{"formula": "Ag6Au5Ga", "sg": "C2/m", "xc": "r²SCAN", "states at the Fermi level per eV per atom of its element (Ag 4d)": 0.041, "states at the Fermi level per eV per atom of its element (Au 5d)": 0.091, "states at the Fermi level per eV per atom of its element (Ga 4s)": 0.16, "states at the Fermi level per eV per atom of its element (Ga 4p)": 0.46}
{"formula": "monoclinic TlTiSnCl6", "sg": "C2/c", "xc": "r2SCAN+U+rVV10", "site moments (Ti) [μB]": 0.83}
{"formula": "triclinic KHg2VBr8", "sg": "P-1", "xc": "r2SCAN+rVV10", "electron density of states mass [m_e]": 16, "effective density of conduction states at 300 K [per cm³]": 1.6e+21, "distance to the next conduction band of its spin [eV]": 0.70, "hole mass [m_e]": 7.1, "hole density of states mass [m_e]": 4.9, "effective density of valence states at 300 K [per cm³]": 2.7e+20}
{"formula": "monoclinic Li2CoGeO4", "sg": "Pc", "xc": "HSE", "computed band gap [eV]": 4.01}
{"formula": "triclinic C16H11N4O3Re", "sg": "P-1", "xc": "r2SCAN+rVV10", "energy above hull [meV/atom]": 215, "cohesive energy [eV/atom]": 5.44, "density [g/cm³]": 2.24, "formation energy with spin-orbit coupling [eV/atom]": -0.160}
{"formula": "orthorhombic Sc3Ir", "sg": "Pnma", "xc": "r²SCAN", "bulk modulus [GPa]": 85}
{"formula": "orthorhombic Y2ScSi2", "sg": "Immm", "xc": "r²SCAN", "field gradient Vzz (Si) [×10²¹ V/m²]": -3.06, "field gradient's asymmetry (Si)": 0.87}
{"formula": "monoclinic Y4AuTeSe2", "sg": "P2/m", "xc": "r2SCAN+rVV10", "field gradient Vzz (Te) [×10²¹ V/m²]": 5.31, "field gradient's asymmetry (Te)": 0.14}
{"formula": "K2Ni(CO3)2·4H2O", "sg": "P21/c", "xc": "HSE", "sizes of the largest moments within atomic spheres (Ni) [μB]": 1.74}
{"formula": "C", "sg": "Fmmm", "xc": "r2SCAN+rVV10", "electrons per atom (filled shells, C 2p)": 2.9, "band centre from the Fermi level (filled shells, C 2p) [eV]": -7.20}
{"formula": "rhombohedral Na2InPuI6", "sg": "R3", "xc": "r2SCAN+rVV10", "electron mass (in the ab plane) [m_e]": 22, "electron mass (along c) [m_e]": 16}
{"formula": "C8HCsN4O2", "sg": "P-1", "xc": "r2SCAN+rVV10", "bulk modulus [GPa]": 17}